formula; symmetry; case; functional; remark; result
Al at the symmetric tilt GB in hcp Ru with boundary plane (20-21) and tilt axis [1-210]; -; substitutional at Ru site, 1.39 solute atoms/nm²; PBEsol + Landauer transport; "the same calculation in r2SCAN missed its lab check on pure metals' clean boundaries; may not be converged"; "ΔRA relative to the clean boundary 0.099 fΩ m²; ASR (area-specific resistance) 0.571 fΩ m²; mean reflection coefficient for electrons 46.0 %; Landauer conductance per unit cross-sectional area 0.8063 ×10¹⁵ S/m²"
wurtzite gallium(III) nitride; P6_3mc; gallium vacancy defect next to a substitutional germanium impurity at the gallium site, charge +1, spin 3/2, about C1 symmetry, nucleus: Ga with 4 N at 1.93 to 1.94 Å, 1.94 Å from the atom with the most spin; DD-PBE0 on HSE06 geometries; the ground state is unsure; "⁶⁹Ga quadrupole coupling constant 10.4 MHz; Voronoi atomic spin population ρ -0.002 electrons"
low-density amorphous InGaZnO4 (5.53 g/cm³); -; O atom (bonded to 1 In, 2 Ga and 1 Zn at 1.92 to 2.28 Å), quenched structure 2, no defects; r2SCAN with semicore states; "such values missed their lab check; a learned potential made the glass"; C_Q(¹⁷O) 2.04 MHz
Si–N bond cleavage by HF2⁻ at Si(OH)2-NH in the Si(OH)2NH(SiH2NH)2 ring (silicon nitride cluster model) in aqueous solution; -; with 3 extra explicit water molecules and 1 M etchant, via an associative route; ωB97M-V/C-PCM//B3LYP-D4; "this method missed its lab check; ωB97M-V's Si-N barriers are far below those from measured etch rates"; "Gibbs free energy barrier at 25 °C (largest rise from the reactants or any preceding minimum) 67.0 kJ mol⁻¹; log10 of the Eyring rate constant per bond (s⁻¹) at 25 °C and 1 M etchant 1.0"
organosilica glass (SiCOH) with Si:CH3 = 3:2 (model composition Si27C18O45H54); -; reaction Si-O + NH3 → Si-NH2 + H-O of one molecule with one Si-O bond, site selected as typical, Si–O distance 1.61 Å, first shell of 4 O for the attacked Si and 2 Si for the leaving O, Si–O–Si = 139°; r2SCAN on r2SCAN+rVV10 geometries; "barely checked against measurements; the glass is a bond-switching model; probably about 0.2 eV too low, to judge by coupled cluster on molecules"; "reaction barrier measured from the free molecule and the empty glass 1.92 eV; E_a (from the molecule's lowest state next to the bond) 1.92 eV"
tetragonal (P42/nmc) Hf0.5Zr0.5O2 with Ce on 12.5% of the cation sites; -; clamped to the polar phase's (001) plane at 0% biaxial strain, in its own lowest orientation, one quasi-random Hf14Zr14Ce4O64 cell; r2SCAN+rVV10; not checked against measurements; "short lattice constant of the pseudocubic cell 5.093 Å; intermediate-length cell edge in the pseudocubic setting 5.108 Å; longest cell edge in the pseudocubic setting 5.289 Å"
amorphous SiO2 surface carrying 4.1 × 10¹⁴ OH/cm²; -; band of the symmetric C-H stretch of CH3 bonded to Si (3 modes per cell) at the reacting site after the step O-H* + SiMe3Cl → O-SiMe3* + HCl, 1.5 nm² surface cell; GGA-PBEsol; "not checked against measurements; one small patch, and a learned potential made the glass; the product may have lower forms"; out-of-plane IR intensity per cell 1.3 km/mol
coherent epitaxial Au film on Ru(0001); -; 1 ML film; r2SCAN+rVV10; -; "vacuum level relative to the Fermi level 5.11 eV; d_min(first layer–Ru_sub) 2.90 Å; mean Bader charge per first-layer atom -0.12 e; absolute Hirshfeld spin moment per atom of the top layer 0.00 Bohr magnetons; ε_d − E_F (top layer) -4.22 eV"
isolated neutral Se–Y diatomic system; -; classical trajectories on the repulsive branch of the lowest potential curve found, at the stated c.m. energy; scalar-relativistic Hartree-Fock; not checked against measurements; "transport cross section at 100 eV 4.83 Å²; transport cross section at 300 eV 2.89 Å²; transport cross section at 1000 eV 1.50 Å²; transport cross section at 3000 eV 0.796 Å²"
Hf2CoP; P2_1/m; DFT-r2SCAN optimised structure, b_0 < a_0 < c_0; HSE06; -; ratio λ/⟨σ⟩ of mean free path to direction-averaged conductivity (constant λ) 15.9 ×10⁻¹⁶ Ω m²
extra Mo atom in OSG (SiCOH) with a methyl group on every Si; -; net charge 0, mean of the cells; PBEsol on r2SCAN geometries; "not checked against measurements; the glass is a bond-switching model; charge or spin leaves the guest in some cells; an electronic state is unsure; a lower path may be missing"; energy barrier to migrate 10 Å from the most stable site 3.07 eV
a single Rh adatom at a B step (with a triangular microfacet), with Zn in every second site of its edge, of Rh(111); -; -; transition-state theory on PBEsol; "the same calculation in r2SCAN+rVV10 missed its lab check on barriers; the adatom is metastable, as it's lower once it enters or rearranges the surface; the added element's arrangement is assumed"; "k_edge per path for hopping along the step foot (T = 25 °C) 70 s⁻¹; k_edge per path for hopping along the step foot (T = 100 °C) 8600 s⁻¹; k_edge per path for hopping along the step foot (T = 250 °C) 2.1e+06 s⁻¹; k_edge per path for hopping along the step foot (T = 400 °C) 4.3e+07 s⁻¹"
gas-phase reaction Rh(hfac)3 → Rh(hfac)2 + hfac; -; hfac: hexafluoroacetylacetonato; r2SCAN-D4//PBE0-D3(BJ); not checked against measurements; DH_298 (bond dissociation enthalpy) 333.5 kJ mol⁻¹
magnesia; Fm-3m; pure shear stress on the (111) plane in the [11-2] direction; r²SCAN; past the first instability in r2SCAN; "Cauchy shear stress at 42% shear strain 30.0 GPa; Cauchy shear stress at 45.5% shear strain 29.6 GPa; Cauchy shear stress at 49% shear strain 29.0 GPa"
Cu2O; Pn-3m; interstitial H next to interstitial H, charge 0, C1 symmetry, local vibrational mode: the highest of 6 found about its light atoms, mainly a stretch of O-H; r²SCAN; "the structure may be metastable in r2SCAN; the defect has a further local mode, which wasn't calculated"; "harmonic vibrational frequency 3372 1/cm; harmonic vibrational frequency of the doubly deuterated defect (both H → D) 2455 1/cm; harmonic vibrational frequency with ¹⁸O substituted for ¹⁶O at an O site 0.98 Å from the defect H atom 3361 1/cm"
freestanding (011)-oriented HfO2 thin film 4 cation layers thick, cut from the ferroelectric orthorhombic Pca2_1 phase; -; c as polar axis, positive polar surface functionalized with OH⁻ and negative one with H⁺, areal density 1 per 37 Å² each; one-shot HSE06 on r2SCAN+rVV10 orbitals and geometries; "this method missed its lab check; sensitive to the arrangement of H; the k-mesh can miss a band edge"; "ionisation potential from the bulk valence band maximum at the positively polarised face 8.12 eV; bulk-referenced IP on the negative side of the polarization 6.95 eV"
zinc-blende aluminium arsenide; F-43m; substitutional phosphorus impurity at the aluminum site, q = +2, defect density 1×10²⁰ cm⁻³, without phonon-carrier scattering; r2SCAN + T-matrix and Boltzmann transport; "this method missed its lab check on dopants that give free carriers; the defect's scattering is probably a little low"; "k_L (T = 200 K) 85.4 W/mK; k_L (T = 400 K) 45.3 W/mK; k_L (T = 600 K) 30.6 W/mK"
hydrolytic Si–Cl scission in SiCl3-Cl by H3O⁺ under acidic aqueous conditions; -; with 3 extra explicit water molecules and 1 M etchant, via an associative route; ωB97M-V/C-PCM//B3LYP-D4; "this method missed its lab check; probably too high, as the hydronium must stay beside the bond"; "Gibbs free energy barrier at 25 °C (largest rise from the reactants or any preceding minimum) 102.1 kJ mol⁻¹; log10 of the Eyring rate constant per bond (s⁻¹) at 25 °C and 1 M etchant -5.1"
aqueous Si–N cleavage intermediate of Si(OH)3-NHSi(CH3)3 (cluster model for SiCN) with HF as the attacking reagent; -; "3 further explicit waters, etchant at 1 mol/L, associative path; at this point: adduct"; ωB97M-V/SMD//B3LYP-D4; -; "Si-N Wiberg bond order (bond to the leaving group) 0.44; central Si atomic charge (IAO) 1.90 e; IAO partial charge of the leaving nitrogen atom -0.92 e; Wiberg bond index of the newly formed Si–F bond 0.51"
freestanding (100)-oriented ZrO2 thin film 6 cation layers thick, cut from the ferroelectric orthorhombic Pca2_1 phase; -; polarization along c, HCl adsorbed on both sides, 1 per side per 26 Å² surface cell; HSE06 on r2SCAN+rVV10 geometries; not checked against measurements; "γ_surf (mean of both faces, relative to the crystal and free HCl at 0 K) 0.5 J/m^2; ΔE vs. bulk m-phase (P21/c) and free HCl at 0 K 204.4 meV per cation; parent bulk phase energy with the monoclinic (P21/c) bulk set to zero 62.7 meV per cation; adsorption energy per HCl relative to the bare film (negative if favorable) -1.356 eV"
In-Ga-Zn oxide (amorphous, 2:2:1 metal atomic ratio); -; O atom (bonded to 1 In, 1 Ga and 1 Zn at 1.88 to 2.08 Å), quenched structure 1, no defects; r2SCAN with semicore states; "such values missed their lab check; a learned potential made the glass"; C_Q(¹⁷O) 3.49 MHz
CH3C(ads) on Al-terminated CuAl2(001), θ phase; -; -; r2SCAN+rVV10//rev-vdW-DF2; the same calculation in rev-vdW-DF2 missed its lab check; ΔE_f [CH4(g)/H2(g) reference] 1.70 eV
scission of surface-bound AlH(CH3)2 into surface-bound AlH(CH3) and CH3 on the Al/Rh termination of RhAl(110); -; -; harmonic transition-state theory on r2SCAN+rVV10//rev-vdW-DF2; "the same calculation in rev-vdW-DF2 missed its lab check on barriers; only an estimate, as no saddle converged"; log10 of the reactive uptake coefficient per gas-surface collision at T = 300 °C 0.0
hydrogenated amorphous silicon carbonitride (SiCN:H) with 39% H (modelled as Si36N22C28H54); -; one CH4 molecule, at one cell's bottleneck, in a ring of 13 Si, 10 C and 3 N atoms, centred 1.67 Å from the nearest atom of the undisturbed glass, closest contact H to H 1.75 Å, at the transition state; r2SCAN+rVV10; the glass is a bond-switching model; "harmonic wavenumber ν̃ of the highest-frequency guest mode in a rigid glass matrix 3250 1/cm; 2nd highest harmonic frequency from the guest-only partial Hessian 3170 1/cm; 3rd highest guest harmonic frequency in the frozen-host approximation 3150 1/cm; 4th highest harmonic eigenfrequency of the guest with the glass immobilised 3040 1/cm; 5th highest harmonic eigenfrequency of the guest with the glass immobilised 1560 1/cm; 6th highest harmonic eigenfrequency of the guest with the glass immobilised 1550 1/cm"